rutile GeO₂ (space group No. 136), vacancy on the oxygen sublattice (V_O), charge +1, spin 1/2, about C2v symmetry, nucleus: Ge with 6 O at 1.87 to 1.91 Å, 3.42 Å from the atom with the most spin, mean of 4 alike by PBEsol on HSE06 geometries (remark: this charge is never the stable one) -> CQ(⁷³Ge) 15.3 MHz, N↑ − N↓ in the atom's Voronoi cell 0.005 electrons
α-quartz SiO₂, germanium dopant on a silicon site neighboring an oxygen interstitial (Ge_Si–Oᵢ), charge -1, spin 1/2, about C1 symmetry, nucleus: Ge with 5 O at 1.76 to 1.91 Å, part of the defect, 1.91 Å from the atom with the most spin by HSE06 -> CQ(⁷³Ge) -17.5 MHz, η_EFG 0.79, N↑ − N↓ in the atom's Voronoi cell -0.018 electrons, integrated s spin density inside the atomic PAW sphere -0.012 electrons, spin-up minus spin-down p occupation in the atom's PAW sphere -0.012 electrons, d-projected spin magnetization within the atom's PAW sphere 0.004 electrons
beta-Si₃N₄, germanium dopant on a silicon site neighboring a vacancy on the nitrogen sublattice (Ge_Si–V_N), charge 0, spin 1/2, on the N site with 3 Si at a mean 1.73 Å, about Cs symmetry, nucleus: Ge with 3 N at 1.90 to 1.95 Å, part of the defect, 2.71 Å from the atom with the most spin by HSE06 -> CQ(⁷³Ge) 31.1 MHz, η_EFG 0.69, N↑ − N↓ in the atom's Voronoi cell 0.090 electrons, integrated s spin density inside the atomic PAW sphere -0.022 electrons, spin-up minus spin-down p occupation in the atom's PAW sphere 0.020 electrons, d-projected spin magnetization within the atom's PAW sphere 0.023 electrons